DFT results

r²SCAN gives a neutral Pt-on-Al antisite (4-fold site) in Sr2Pt4GaAl3 in P-4m2 (30-atom cell) an average displacement of first-nearest-neighbor atoms away from the defect site of 0.127 Å and a maximum displacement of a host atom from its unrelaxed position of 0.132 Å.
PBEsol gives BaSr2Au3In9 in #42 an atomic volume of 26.2 Å³ per atom.
PBEsol gives the (100) surface of zircon-type TbVO4 (d_slab = 10.7 Å) a magnetic moment per atom of 1.00 μB per atom.
r²SCAN predicts that the (10-10) surface of CrIr2Pd in #166 (d_slab = 7.7 Å) has an average DOS within approximately ±0.2 eV of the Fermi level of 0.918 states/eV per atom.